Simulation summary

Within DFT-r2SCAN, W₂GeSi₃ (space group P2/m) is found to have a theoretical Eg of 0.0 eV.

wurtzite MgS (space group P63mc) (+1.6% biaxial strain in the (0001) plane) was studied in DFT (LDA), where its theoretical Eg equals 3.0 eV.

Au₃Ag₂Sn (space group C2/m) (+2.4% biaxial strain in (001), no Poisson relaxation) was studied in DFT (LDA), where its theoretical Eg equals 0.0 eV.

ZrSi₇C₈ (space group P3m1) was studied in GFN1-xTB (tight binding), where its theoretical Eg equals 0.6 eV.